Simulation summary

r2SCAN run on WTc4Si3 (I4/mcm), (001) surface finished: surface energy γ = 2.26 J m-2
r2SCAN run on Cu3Al4Si4 (Ibam), (010) surface finished: surface energy γ = 0.95 J m-2
r²SCAN+rVV10 run on In4BiTe2 (I41/amd), (101) surface finished: surface energy γ = 0.35 J m-2
r2SCAN run on titanium aluminum boride Ti5Al8B26 (P6/mmm), (0001) face finished: surface energy γ = 1.05 J m-2
r²SCAN+rVV10 run on WSe2 (P63/mmc), (0001) surface finished: surface energy γ = 0.20 J m-2
r2SCAN run on calcia (P63/mmc), (11-28) face finished: surface energy γ = 1.16 J m-2; vs expt.: CaO (Fm-3m): mean surface energy 1.31 J/m² (heat of solution)
r²SCAN+rVV10 run on SbAsTe3 (C2/m), (2 0 1) face finished: surface energy γ = 0.24 J m-2
r²SCAN+D4 run on lithium bismuth telluride Li6BiTe2 (P-3m1), (0001) face finished: surface energy γ = 0.31 J m-2
r²SCAN+rVV10 run on CsSrAsSe4 (Pnma), (0 1 0) face finished: surface energy γ = 0.28 J m-2
r²SCAN+rVV10 run on mercury phosphide HgP2 (I4122), (2 1 1) face finished: surface energy γ = 0.57 J m-2
r²SCAN+rVV10 run on (BF3)(PF3) (P213), (2 1 1) face finished: surface energy γ = 0.03 J m-2
r²SCAN+rVV10 run on cesium potassium bromide CsK8Br (P3m1), (10-12) face finished: surface energy γ = 0.15 J m-2